First-principles data

Formula	Symmetry	Method	Theoretical energy band gap [eV]
HfV	Pm-3m, #221	LDA	0.00